Calculated properties

Crystal	Case	Functional	IAO partial charge of Zn [e]	Intrinsic atomic orbital charge on the 2,2′-bipyridine ligand [e]	Mean IAO charge of the aqua ligands [e]	net atomic charge of the most positive H from IAO population analysis [e]
Zn(C₁₀H₈N₂)(H₂O)₄²⁺ (aq)	octahedral, singlet, ligand bound by 2 ring N; ligand, in any protonation state: 2,2′-bipyridine	ωB97M-V/SMD//B3LYP-D4 with no outer waters	1.55	0.19	0.07	0.433